According to r²SCAN+rVV10, O-deficient, Gd-doped monoclinic ZrO2 (P21/c), 6.25% of cation sites holding Gd and 1.56% of O sites empty for charge neutrality (polar-phase (001) in-plane lattice, ε_∥ = -1%, this phase in its lowest-energy epitaxial orientation, single quasirandom Zr30Gd2O63 supercell) has an effective number of nearest neighbors of Gd of 6.8, a mean bond length at Gd sites of 2.285 Å, an effective number of nearest neighbors of Zr of 6.5, a mean bond length at Zr sites of 2.128 Å, an effective number of nearest neighbors of O of 3.4 and a mean bond length at O sites of 2.134 Å.

According to r²SCAN+rVV10, tetragonal (P42/nmc) HfO2 with Gd on 6.25% of the cation sites, Ti on 3.12% of the cation sites and compensating vacancies on 1.56% of the O sites (stress-free, one quasi-random Hf29Gd2TiO63 cell) has an effective number of nearest neighbors of Gd of 7.8, a mean bond length at Gd sites of 2.345 Å, an effective number of nearest neighbors of Hf of 6.7, a mean bond length at Hf sites of 2.137 Å, an effective number of nearest neighbors of Ti of 4.4 and a mean bond length at Ti sites of 1.886 Å.

According to r²SCAN+rVV10, polar orthorhombic (Pca21) HfO2 with Gd on 3.12% of the cation sites, Sc on 3.12% of the cation sites and compensating vacancies on 1.56% of the O sites (stress-free, one quasi-random Hf30GdScO63 cell) has an effective number of nearest neighbors of Gd of 6.7, a mean bond length at Gd sites of 2.287 Å, an effective number of nearest neighbors of Hf of 6.7, a mean bond length at Hf sites of 2.129 Å, an effective number of nearest neighbors of Sc of 5.8 and a mean bond length at Sc sites of 2.116 Å.

According to r²SCAN+rVV10, O-deficient, Gd-doped monoclinic Hf0.5Zr0.5O2 (P21/c), 6.25% of cation sites holding Gd and 1.56% of O sites empty for charge neutrality (polar-phase (001) in-plane lattice, ε_∥ = 0%, this phase in its lowest-energy epitaxial orientation, single quasirandom Hf15Zr15Gd2O63 supercell) has an effective number of nearest neighbors of Gd of 6.8, a mean bond length at Gd sites of 2.291 Å, an effective number of nearest neighbors of Hf of 6.6, a mean bond length at Hf sites of 2.122 Å, an effective number of nearest neighbors of Zr of 6.6 and a mean bond length at Zr sites of 2.136 Å.

At the r²SCAN+rVV10 level, monoclinic (P21/c) HfO2 with Gd on 6.25% of the cation sites and F on 3.12% of the anion sites (stress-free, one quasi-random Hf30Gd2O62F2 cell) shows an effective number of nearest neighbors of Gd of 6.8, a mean bond length at Gd sites of 2.271 Å, an effective number of nearest neighbors of Hf of 6.7, a mean bond length at Hf sites of 2.128 Å, an effective number of nearest neighbors of O of 3.4 and a mean bond length at O sites of 2.133 Å.

At the r²SCAN+rVV10 level, HfO2:(Gd,F) in the polar Pca2₁ phase, 3.12% cation-site Gd and 1.56% anion-site F (stress-free, Hf31GdO63F SQS supercell, one configuration) shows an effective number of nearest neighbors of Gd of 6.9, a mean bond length at Gd sites of 2.273 Å, an effective number of nearest neighbors of Hf of 6.8, a mean bond length at Hf sites of 2.132 Å, an effective number of nearest neighbors of O of 3.4 and a mean bond length at O sites of 2.133 Å.

According to r²SCAN+rVV10, antipolar orthorhombic (Pbca) ZrO2 with Gd on 12.5% of the cation sites, Ce on 6.25% of the cation sites and compensating vacancies on 3.12% of the O sites (stress-free, one quasi-random Zr26Gd4Ce2O62 cell) (remark: the antipolar phase is strongly distorted) has an effective number of nearest neighbors of Gd of 6.8, a mean bond length at Gd sites of 2.330 Å, an effective number of nearest neighbors of Zr of 6.7, a mean bond length at Zr sites of 2.148 Å, an effective number of nearest neighbors of Ce of 7.2 and a mean bond length at Ce sites of 2.311 Å.

According to r²SCAN+rVV10, tetragonal (P42/nmc) ZrO2 co-doped with 12.5 at.% Gd and 12.5 at.% Ta (cation basis) (stress-free, Zr24Gd4Ta4O64 SQS supercell, one configuration) has an effective number of nearest neighbors of Gd of 7.8, a mean bond length at Gd sites of 2.345 Å, an effective number of nearest neighbors of Zr of 6.7, a mean bond length at Zr sites of 2.157 Å, an effective number of nearest neighbors of Ta of 4.8 and a mean bond length at Ta sites of 1.946 Å.

According to r²SCAN+rVV10, P21/c monoclinic ZrO2 with cation-site Gd (12.5%) and anion-site F (6.25%) (stress-free, Zr28Gd4O60F4 SQS supercell, one configuration) has an effective number of nearest neighbors of Gd of 6.8, a mean bond length at Gd sites of 2.285 Å, an effective number of nearest neighbors of Zr of 6.7, a mean bond length at Zr sites of 2.144 Å, an effective number of nearest neighbors of O of 3.4 and a mean bond length at O sites of 2.154 Å.

At the r²SCAN+rVV10 level, antipolar orthorhombic (Pbca) Hf0.5Zr0.5O2 with Gd on 6.25% of the cation sites, Ga on 6.25% of the cation sites and compensating vacancies on 3.12% of the O sites (stress-free, one quasi-random Hf14Zr14Gd2Ga2O62 cell) shows an effective number of nearest neighbors of Gd of 6.8, a mean bond length at Gd sites of 2.318 Å, an effective number of nearest neighbors of Hf of 6.7, a mean bond length at Hf sites of 2.129 Å, an effective number of nearest neighbors of Zr of 6.5 and a mean bond length at Zr sites of 2.135 Å.

According to r²SCAN+rVV10, monoclinic ZrO2 of space group P21/c doped with Gd (12.5% of cation sites) and Si (6.25% of cation sites), compensated by vacancies on 3.12% of O sites (stress-free, Zr26Gd4Si2O62 SQS supercell, one configuration) has an effective number of nearest neighbors of Gd of 6.2, a mean bond length at Gd sites of 2.296 Å, an effective number of nearest neighbors of Zr of 6.4, a mean bond length at Zr sites of 2.131 Å, an effective number of nearest neighbors of Si of 4.0 and a mean bond length at Si sites of 1.665 Å.

According to r²SCAN+rVV10, (Gd + Ta)-doped rutile TiO2 (8-f.u. cell, Ti sites substituted with 1 Gd and 1 Ta) (stress-free P1 structure, lowest-energy arrangement identified) (remark: not checked against measurements) has an effective number of neighbours coordinating gadolinium of 5.9, a maximum deviation of gadolinium from its ideal crystallographic position of 0.19 Å, an average distance from Ta to its bonded neighbors of 1.982 Å, a minimum first-shell bond length R_min of Ta of 1.931 Å, an effective number of neighbours coordinating tantalum of 5.8 and a maximum deviation of tantalum from its ideal crystallographic position of 0.10 Å.

According to r²SCAN+rVV10, Gd:Hf0.5Zr0.5O2 in the antipolar Pbca phase, 12.5 cation% Gd, with compensating V_O on 3.12% of O sites (stress-free, Hf14Zr14Gd4O62 SQS supercell, one configuration) has an effective number of nearest neighbors of Gd of 6.7, a mean bond length at Gd sites of 2.317 Å, an effective number of nearest neighbors of Hf of 6.6, a mean bond length at Hf sites of 2.126 Å, an effective number of nearest neighbors of Zr of 6.6 and a mean bond length at Zr sites of 2.143 Å.

According to r²SCAN+rVV10, tetragonal P42/nmc HfO2 with Gd substituting 6.25% of the cation sites and charge-compensating vacancies on 1.56% of the O sites (polar-phase (111) in-plane lattice, ε_∥ = 0%, this phase in its lowest-energy epitaxial orientation, single quasirandom Hf30Gd2O63 supercell) (remark: the tetragonal cell is distorted, and is tetragonal only on average) has an effective number of nearest neighbors of Gd of 7.6, a mean bond length at Gd sites of 2.341 Å, an effective number of nearest neighbors of Hf of 6.6, a mean bond length at Hf sites of 2.135 Å, an effective number of nearest neighbors of O of 3.4 and a mean bond length at O sites of 2.145 Å.

According to r²SCAN+rVV10, tetragonal P42/nmc ZrO2 with Gd substituting 12.5% of the cation sites and charge-compensating vacancies on 3.12% of the O sites (stress-free, Zr28Gd4O62 SQS supercell, one configuration) has an effective number of nearest neighbors of Gd of 7.8, a mean bond length at Gd sites of 2.361 Å, an effective number of nearest neighbors of Zr of 6.7, a mean bond length at Zr sites of 2.153 Å, an effective number of nearest neighbors of O of 3.5 and a mean bond length at O sites of 2.173 Å.

At the r²SCAN+rVV10 level, ZrO2:Gd,Ta (3.12 and 3.12 cat%, respectively) in the monoclinic P21/c phase (stress-free, Zr30GdTaO64 SQS supercell, one configuration) shows an effective number of nearest neighbors of Gd of 6.8, a mean bond length at Gd sites of 2.281 Å, an effective number of nearest neighbors of Zr of 6.7, a mean bond length at Zr sites of 2.143 Å, an effective number of nearest neighbors of Ta of 6.6 and a mean bond length at Ta sites of 2.047 Å.

At the r²SCAN+rVV10 level, TiO2 (anatase, 8 f.u.) with Gd on 1 of the Ti sites and F on 1 of the O sites (lowest in energy of the arrangements tried, relaxed to σ_ij = 0, Cm space group) (remark: not checked against measurements) shows an effective number of neighbours coordinating gadolinium of 5.7, a maximum deviation of gadolinium from its ideal crystallographic position of 0.06 Å, a maximum deviation of oxygen from its ideal crystallographic position of 0.48 Å and a maximum deviation of fluorine from its ideal crystallographic position of 0.72 Å.

At the r²SCAN+rVV10 level, O-deficient, Gd-doped monoclinic HfO2 (P21/c), 12.5% of cation sites holding Gd and 3.12% of O sites empty for charge neutrality (stress-free, Hf28Gd4O62 SQS supercell, one configuration) shows an effective number of nearest neighbors of Gd of 6.6, a mean bond length at Gd sites of 2.306 Å, an effective number of nearest neighbors of Hf of 6.5, a mean bond length at Hf sites of 2.121 Å, an effective number of nearest neighbors of O of 3.3 and a mean bond length at O sites of 2.135 Å.

At the r²SCAN+rVV10 level, monoclinic ZrO2 of space group P21/c doped with Gd (6.25% of cation sites) and Ti (3.12% of cation sites), compensated by vacancies on 1.56% of O sites (stress-free, Zr29Gd2TiO63 SQS supercell, one configuration) shows an effective number of nearest neighbors of Gd of 6.7, a mean bond length at Gd sites of 2.290 Å, an effective number of nearest neighbors of Zr of 6.6, a mean bond length at Zr sites of 2.140 Å, an effective number of nearest neighbors of Ti of 5.3 and a mean bond length at Ti sites of 1.965 Å.